DFT results

[PET-OMat-S (machine-learned potential)] SnSi5C6 [P3m1, no. 156]: Voigt–Reuss–Hill shear modulus = 156.5 GPa, Young's modulus E in the Hill approximation = 365.6 GPa, c11 = 401.0 GPa, c12 = 88.19 GPa, c13 = 48.65 GPa, c33 = 479.8 GPa
[PET-OMat-S (machine-learned potential)] BiTaNbGe2Sb [Imm2, no. 44]: Voigt–Reuss–Hill shear modulus = 68.41 GPa, Young's modulus E in the Hill approximation = 172.1 GPa, maximum zone-centre phonon frequency ω_max of the modelled cell = 238.8 cm⁻¹, mixing enthalpy with respect to P4mm BiNb2Ge2Sb and P4mm BiTa2Ge2Sb = -0.967 meV atom⁻¹, polycrystalline Poisson's ratio ν (Hill average) = 0.258, polycrystalline longitudinal sound velocity = 4.511 km s⁻¹
[PET-OMat-S (machine-learned potential)] ScAlBr2Cl4 [P-1, no. 2]: Voigt–Reuss–Hill shear modulus = 22.00 GPa, Young's modulus E in the Hill approximation = 50.80 GPa, maximum zone-centre phonon frequency ω_max of the modelled cell = 313.8 cm⁻¹, mixing enthalpy with respect to R-3 ScAlCl6 and R-3 ScAlBr6 = 8.308 meV atom⁻¹
[MACE-MPA-0+D3(BJ) (machine-learned potential)] ScTaN2O [Cmmm, no. 65]: Voigt–Reuss–Hill shear modulus = 28.79 GPa, Young's modulus E in the Hill approximation = 80.74 GPa, maximum zone-centre phonon frequency ω_max of the modelled cell = 800.7 cm⁻¹, polycrystalline Poisson's ratio ν (Hill average) = 0.402, polycrystalline longitudinal sound velocity = 5.618 km s⁻¹, polycrystalline transverse sound velocity = 2.273 km s⁻¹
[PET-OMat-S (machine-learned potential)] ordered Al0.5Ga0.5H3 [Imma, no. 74]: Voigt–Reuss–Hill shear modulus = 28.62 GPa, Young's modulus E in the Hill approximation = 64.69 GPa, maximum zone-centre phonon frequency ω_max of the modelled cell = 1823 cm⁻¹, mixing enthalpy with respect to Fd-3m AlH3 and Fd-3m GaH3 = 14.68 meV atom⁻¹
[DFT (PBE)] BaSr2Ti3O9 [P-3m1, no. 164]: Voigt–Reuss–Hill shear modulus = 107.1 GPa, Young's modulus E in the Hill approximation = 264.9 GPa, maximum zone-centre phonon frequency ω_max of the modelled cell = 762.9 cm⁻¹, polycrystalline Poisson's ratio ν (Hill average) = 0.237, polycrystalline longitudinal sound velocity = 7.634 km s⁻¹, polycrystalline transverse sound velocity = 4.483 km s⁻¹
[DFT (PBEsol)] ordered GaAs0.8Sb0.2 [Cm, no. 8]: Voigt–Reuss–Hill shear modulus = 39.92 GPa, Young's modulus E in the Hill approximation = 99.39 GPa, polycrystalline Poisson's ratio ν (Hill average) = 0.245, Vickers hardness (empirical model) = 6.028 GPa, polycrystalline longitudinal sound velocity = 4.687 km s⁻¹, polycrystalline transverse sound velocity = 2.724 km s⁻¹
[GFN1-xTB (tight binding)] Ga4AlP3As2 [Imm2, no. 44]: Voigt–Reuss–Hill shear modulus = 35.51 GPa, Young's modulus E in the Hill approximation = 90.01 GPa
[MEAM (force field)] Mn2FeCoNi12 [I4/mmm]: Voigt–Reuss–Hill shear modulus = 79.23 GPa, Young's modulus E in the Hill approximation = 207.8 GPa, maximum zone-centre phonon frequency ω_max of the modelled cell = 311.4 cm⁻¹, mixing enthalpy with respect to P4/mmm MnCoNi6 and P4/mmm MnFeNi6 = 10.57 meV atom⁻¹
[MACE-MPA-0 (machine-learned potential)] Fe3Co5Pt2 [P4/mmm, no. 123]: Voigt–Reuss–Hill shear modulus = 86.21 GPa, Young's modulus E in the Hill approximation = 226.5 GPa, c11 = 291.5 GPa, c12 = 130.1 GPa, c13 = 183.4 GPa, c33 = 246.3 GPa
[PET-OMat-S+D3(BJ) (machine-learned potential)] Ga3Al5Sb7As [P1, no. 1]: Voigt–Reuss–Hill shear modulus = 29.68 GPa, Young's modulus E in the Hill approximation = 75.32 GPa, maximum zone-centre phonon frequency ω_max of the modelled cell = 339.4 cm⁻¹, mixing enthalpy with respect to Cm Ga3Al5Sb8 and Cm Ga3Al5As8 = 12.25 meV atom⁻¹, polycrystalline Poisson's ratio ν (Hill average) = 0.269, Vickers hardness (empirical model) = 4.481 GPa
[DFT (PBEsol)] magnesium metagermanate [C2/m, no. 12]: Voigt–Reuss–Hill shear modulus = 39.70 GPa, Young's modulus E in the Hill approximation = 109.1 GPa
[DFT (PBEsol)] chalcopyrite silver gallium telluride: Voigt–Reuss–Hill shear modulus = 18.25 GPa, Young's modulus E in the Hill approximation = 48.71 GPa, c11 = 65.72 GPa, c12 = 41.59 GPa, c13 = 41.45 GPa, c33 = 61.93 GPa
[rigid-ion Morse (force field)] Sn2SiGeO8 [Pmmm, no. 47]: Voigt–Reuss–Hill shear modulus = 119.2 GPa, Young's modulus E in the Hill approximation = 308.7 GPa, maximum zone-centre phonon frequency ω_max of the modelled cell = 968.8 cm⁻¹, polycrystalline Poisson's ratio ν (Hill average) = 0.295, polycrystalline longitudinal sound velocity = 8.138 km s⁻¹, polycrystalline transverse sound velocity = 4.388 km s⁻¹
[PET-MAD-S 1.6 (machine-learned potential)] NaLiGa2Te4 [I-4, no. 82]: Voigt–Reuss–Hill shear modulus = 10.29 GPa, Young's modulus E in the Hill approximation = 27.39 GPa, maximum zone-centre phonon frequency ω_max of the modelled cell = 261.9 cm⁻¹, polycrystalline Poisson's ratio ν (Hill average) = 0.331, polycrystalline longitudinal sound velocity = 3.049 km s⁻¹, polycrystalline transverse sound velocity = 1.534 km s⁻¹
[SevenNet-l3i5 (machine-learned potential)] magnesium metasilicate [Imm2, no. 44]: Voigt–Reuss–Hill shear modulus = 84.57 GPa, Young's modulus E in the Hill approximation = 214.9 GPa; vs measured: MgSiO3 (Ca-poor pyroxene): shear modulus 76 GPa; MgSiO3 (phase not stated): Young's modulus 90 GPa (ceramic)
[PET-MAD-S 1.6 (machine-learned potential)] ZrMoN2 [P-6m2]: Voigt–Reuss–Hill shear modulus = 144.7 GPa, Young's modulus E in the Hill approximation = 362.8 GPa, c11 = 435.1 GPa, c12 = 179.0 GPa, c13 = 121.0 GPa, c33 = 499.5 GPa
[MACE-MPA-0 (machine-learned potential)] TiMoN2 [P-6m2, no. 187]: Voigt–Reuss–Hill shear modulus = 140.6 GPa, Young's modulus E in the Hill approximation = 371.6 GPa, c11 = 580.7 GPa, c12 = 240.0 GPa, c13 = 190.0 GPa, c33 = 723.9 GPa
[MACE-MPA-0+D3(BJ) (machine-learned potential)] Ga2Al4P2SbAs3 [P1, no. 1]: Voigt–Reuss–Hill shear modulus = 36.46 GPa, Young's modulus E in the Hill approximation = 95.43 GPa, maximum zone-centre phonon frequency ω_max of the modelled cell = 409.8 cm⁻¹, mixing enthalpy with respect to Cm GaAl2PAs2 and Cm GaAl2PSb2 = 3.154 meV atom⁻¹, polycrystalline Poisson's ratio ν (Hill average) = 0.309, Vickers hardness (empirical model) = 5.505 GPa
[PET-OMAD-S (machine-learned potential)] Mg3Si2GeN6 [P31m, no. 157]: Voigt–Reuss–Hill shear modulus = 83.73 GPa, Young's modulus E in the Hill approximation = 211.6 GPa, maximum zone-centre phonon frequency ω_max of the modelled cell = 1011 cm⁻¹, mixing enthalpy with respect to P3m1 MgGeN2 and P3m1 MgSiN2 = -6.207 meV atom⁻¹
[rigid-ion Morse (force field)] Mg2SiGeO6 [Cm, no. 8]: Voigt–Reuss–Hill shear modulus = 71.17 GPa, Young's modulus E in the Hill approximation = 181.2 GPa, maximum zone-centre phonon frequency ω_max of the modelled cell = 917.2 cm⁻¹, mixing enthalpy with respect to C2/m MgGeO3 and C2/m MgSiO3 = 11.23 meV atom⁻¹, polycrystalline Poisson's ratio ν (Hill average) = 0.273, polycrystalline longitudinal sound velocity = 7.726 km s⁻¹
[PET-OMAD-S (machine-learned potential)] Sc4InGa3N8 [P2/m]: Voigt–Reuss–Hill shear modulus = 127.7 GPa, Young's modulus E in the Hill approximation = 302.6 GPa, maximum zone-centre phonon frequency ω_max of the modelled cell = 660.7 cm⁻¹
[DFT (PBE)] AgBS2 [I-42d, no. 122]: Voigt–Reuss–Hill shear modulus = 27.17 GPa, Young's modulus E in the Hill approximation = 74.22 GPa, c11 = 139.6 GPa, c12 = 75.89 GPa
[PET-MAD-S 1.6 (machine-learned potential)] In3NAsSb [Cm]: Voigt–Reuss–Hill shear modulus = 25.83 GPa, Young's modulus E in the Hill approximation = 68.09 GPa, maximum zone-centre phonon frequency ω_max of the modelled cell = 471.1 cm⁻¹, polycrystalline Poisson's ratio ν (Hill average) = 0.318, Vickers hardness (empirical model) = 3.900 GPa, polycrystalline longitudinal sound velocity = 3.986 km s⁻¹